DFT results

formula & space group & functional & result \\
\hline
SrZnPF & P4/nmm & DFT (r2SCAN) & highest phonon frequency 387 cm-1; highest longitudinal phonon frequency at gamma 387 cm-1; mean phonon frequency 193 cm-1; Debye temperature of the mean phonon frequency 371 K; widest phonon gap 16 cm-1; zero point energy 36.0 meV/atom \\
SnGeO4 & Cmmm & DFT (r2SCAN) & mean on site force constant (Sn) 470 N/m; mean on site force constant (Ge) 369 N/m; mean on site force constant (O) 265 N/m \\